Computed values

r²SCAN with HSE06 band edges predicts that Ru on Zn's site in Zn4SeS3 (P-43m) (an ordered alloy) (remark: such peaks were too low in GaN) has a PL band maximum ħω_max for radiative capture of a CBM electron in charge state +1 of 1.41 eV.